r2SCAN+rVV10 run on PbHg2Cl6 in P-31m finished: formation energy from the elements = -1.00 eV atom⁻¹
DFT-r2SCAN run on RbFe2N2 in I4/mmm finished: formation energy from the elements = -0.14 eV atom⁻¹
DFT-PBE run on Nb9Ru4Os3 in Pm-3m finished: net spin moment = 0.00 μB/atom
DFT-PBE run on CsIrSe2 in P6_3/mmc finished: ρ = 7.62 g/cm3, cohesive energy of the solid = 3.89 eV atom⁻¹
DFT-r2SCAN run on RbBa2Nb3O10 in P1 finished: net spin moment = 0.00 μB/atom
DFT-PBE run on Ta3CAs in Cmcm finished: net spin moment = 0.00 μB/atom
DFT-r2SCAN run on perovskite CaRhO3 in Pnma finished: maximum on-site magnetic moment = 0.50 Bohr magnetons, volume magnetization μ0M = 0.21 T, Fermi-level spin polarization magnitude = 100 %
DFT-r2SCAN run on NiSe (nickel selenide) in R3m finished: formation energy from the elements = -0.34 eV atom⁻¹ [expt.: NiSe (phase not stated): formation enthalpy = -0.388 eV/atom (298 K)]